{"formula": "amorphous SiO2 with 4.1 OH per nm²", "case": "reaction (O)2SiH(NMe2)* + H2O → (O)2SiH(OH)* + HNMe2 (co-reactant's ligand exchange; following O-H* + SiH(NMe2)3 → O-SiH(NMe2)2* + HNMe2 and then O-H* + O-SiH(NMe2)2* → (O)2SiH(NMe2)* + HNMe2; the grafted Si is bonded to two O of the surface), 1.45 nm² cell", "xc": "HSE06-D3(BJ)//r²SCAN+rVV10 with a CCSD(T) cluster correction", "remark": "not checked against measurements; one patch of a glass that a learned potential made", "adsorption energy before reaction (negative if bound) [eV]": -0.51, "reaction energy (from the separated reactants to the separated products) [eV]": -0.31, "reaction energy (from the separated reactants to the adsorbed products, before desorption) [eV]": -0.96, "desorption energy of the gaseous product [eV]": 0.65}